{"formula": "ZrO2(-111) (monoclinic, hydroxylated, bridging OH at 4.5 nm⁻²)", "case": "surface Zr atom (bonded to 6 O, and to 2 O of the adsorbate; 1.1 Å below the adsorbate-free surface's top heavy atom) beside reacted acetylacetone (enol) (split into C5H7O2 (on Zr) and H (on O)), coverage 0.75 per nm²", "xc": "PBEsol ΔSCF on r²SCAN+rVV10 geometries", "remark": "its lab check passed, but had no case like this; its calibration, in a metal, may not carry over; other products may be lower; less sure for a transition metal in a compound", "E_B(Zr 3d5/2) (adsorbate-free surface E_vac = 0, calibrated to one experimental line) [eV]": 186.20}
{"formula": "bare Ru(0001)", "case": "Zr atom (bonded to 4 Cl, and to Ru of the surface) of intact adsorbed ZrCl4, coverage 0.99 per nm²", "xc": "RPBE ΔSCF on r²SCAN+rVV10 geometries", "remark": "its lab check passed, but had no case like this; its calibration, in a metal, may not carry over; less sure for a transition metal in a compound", "E_B(Zr 3d5/2) (E_F = 0, calibrated to one experimental line) [eV]": 180.00}
{"formula": "hydroxyl-terminated α-Al2O3(0001) at a bridging OH coverage of 15.3 nm⁻²", "case": "Zr atom (in C9H17N2Zr; bonded to 2 N and 5 C, and to 3 O of the surface) of the adsorbed product of the step O-H* + ZrCp(NMe2)3 → O-Zr(C5H5)(NMe2)2* + HNMe2, coverage 0.73 per nm²", "xc": "PBEsol ΔSCF on r²SCAN+rVV10 geometries", "remark": "its lab check passed, but had no case like this; its calibration, in a metal, may not carry over; the product may have lower forms; less sure for a transition metal in a compound", "E_B(Zr 3d5/2) (adsorbate-free surface E_vac = 0, calibrated to one experimental line) [eV]": 184.79}
{"formula": "amorphous SiO2 with 4.1 OH per nm²", "case": "Zr atom (bonded to 4 Cl, and to 2 O of the surface) of intact adsorbed ZrCl4, coverage 0.69 per nm²", "xc": "r²SCAN ΔSCF on r²SCAN+rVV10 geometries", "remark": "its lab check passed, but had no case like this; one small patch, and a learned potential made the glass; the surface is metastable, as it has a lower form; its calibration, in a metal, may not carry over; less sure for a transition metal in a compound", "E_B(Zr 3d5/2) (adsorbate-free surface E_vac = 0, calibrated to one experimental line) [eV]": 188.18}